Simulation summary

According to HSE, Cd(Si) in beta-silicon nitride (charge -1, spin 1/2, about Cs symmetry, nucleus: Si with 4 N at 1.72 to 1.73 Å, 1.73 Å from the atom with the most spin, the higher in isotropic coupling's size of 2 such) (remark: the isotropic part lacks core polarization) has an isotropic ²⁹Si hyperfine coupling a of 29.5 MHz and an axial ²⁹Si hyperfine coupling b (A∥ = a + 2b) of 0.18 MHz. At the HSE level, Al on Si's site next to C on Si's site in 4H-SiC (space group P63mc) (4H polytype, charge 0, spin 1/2, on the quasi-cubic site of Si and the quasi-cubic site of Si, about C1 symmetry, nucleus: Si with 4 C at 1.87 to 1.94 Å, 1.94 Å from the atom with the most spin) (remark: the isotropic part lacks core polarization) shows an isotropic ²⁹Si hyperfine coupling a of 29.9 MHz and an axial ²⁹Si hyperfine coupling b (A∥ = a + 2b) of -2.46 MHz.